At the r²SCAN+rVV10 level, a surface Al atom (bonded to 7 Al, and to N and O of the adsorbate; 0.3 Å above the adsorbate-free surface's top heavy atom) beside reacted NO (split into N (on Al) and O (on Al)) on clean Al(111) (areal coverage of 0.91 per square nanometer) (remark: other products may be lower) shows a shortest bond length Al-Al of 2.77 Å, a longest bond length Al-Al of 3.01 Å, a bond length Al-N (to the adsorbate) of 1.82 Å and a bond length Al-O (to the adsorbate) of 1.83 Å.